Simulation summary

At the GGA-PBEsol level, monoclinic Pb2CGe in Cm shows a volume of 25.1 Å³/atom.
According to PET-OMAD-S (machine-learned potential), orthorhombic SiGe2 in Pnnm (remark: doubtful: it relaxed to a cell whose proportions differ from the given one's by over 8%) has a volume of 17.8 Å³/atom.
According to rigid-ion Morse (force field), orthorhombic Li8TiGeO8 in Amm2 has a volume of 10.0 Å³/atom.
At the r2SCAN meta-GGA level, monoclinic lead zirconium tin oxide Pb2ZrSnO6 in Cm shows a volume of 14.2 Å³/atom.